Calculated properties

Compound  Space group  Functional  Energy at which direct absorption first reaches 1 per micrometre [eV]  Calculated absorption onset relative to the band gap [eV]  Energy at which direct absorption first reaches 10 per micrometre [eV]  α_direct at λ = 589 nm [per μm]  Limiting efficiency of a 0.5-micrometre-thick solar cell based on the direct absorption spectrum [%]
K2LiGa3F12  R-3m  r²SCAN shifted to the HSE06 gap  8.13  0.36  8.91  0.00  0.0
C3H8ClNO2  P212121  r²SCAN+rVV10 shifted to the HSE06 gap  6.51  0.13  8.04  0.00  0.0
KNaTeO4  P2_1/m  r²SCAN shifted to the HSE06 gap  4.64  0.04  5.20  0.00  0.0
Ba2BiV3O11  P2_1/c  r²SCAN shifted to the HSE06 gap  4.53  0.03  4.61  0.00  0.0